First-principles data

| crystal | symmetry | functional | result |
|---|---|---|---|
| LaAu$_{3}$Zn | Pnma | r2SCAN | field gradient Vzz (La) -9.58 ×10²¹ V/m²; field gradient's asymmetry (La) 0.24; quadrupole coupling size (La) 47.7 MHz; highest NQR line (La) 10.2 MHz; field gradient Vzz (Zn) 5.02 ×10²¹ V/m²; field gradient's asymmetry (Zn) 0.78 |
| CoBr$_{2}$·2H$_{2}$O | C2/m | r²SCAN+U+rVV10 | field gradient Vzz (Co) -11.8 ×10²¹ V/m²; field gradient's asymmetry (Co) 0.40; quadrupole coupling size (Co) 119 MHz; highest NQR line (Co) 25.2 MHz; field gradient Vzz (O) -16.1 ×10²¹ V/m²; field gradient's asymmetry (O) 0.56 |